First-principles data

Q: What does MACE-MPA-0 (machine-learned potential) give for CuPt-ordered InAlP2 [R3m]?
A: The ΔHf is -0.40 eV atom⁻¹.

Task: estimate the PET-OMAD-S (machine-learned potential) result for a (001)-oriented surface of Al2Ga [Immm] (4.3 Å thick).
Answer: E_surf 1.04 J/m2

Q: What does MACE-MPA-0 (machine-learned potential) give for a neutral vacant O site (4-fold site) in NbRuSr2O6 [I4/m] (supercell size: 30 atoms, reference: pure elements)?
A: The energy of formation is 4.46 eV.

Task: estimate the DFT-PBE result for a (100)-oriented surface of In5P4As [Imm2] (4.2 Å thick).
Answer: VBM depth below vacuum 5.34 eV

Q: What does DFT-PBE give for a (100)-oriented surface of ZnCu2 [C2/m] (3.9 Å thick)?
A: The D(E) averaged from about 0.2 eV below to about 0.2 eV above EF is 0.332 states/eV per atom.

Q: What does DFT-PBE give for the (111) surface of Mg3Cd [Pm-3m] (10.0 Å film)?
A: The work function φ is 3.90 eV.

Task: estimate the PBE+D3(BJ) result for a two-dimensional structure of NbW2S4Se2 [Cm] (thickness of 2 layers) (remark: doubtful).
Answer: density of states at the Fermi level 0.453 states/eV per atom

Task: estimate the WC result for a (11-20)-oriented surface of CrCdSe2 [R3m] (6.2 Å thick).
Answer: magnetic moment 1.00 μB/atom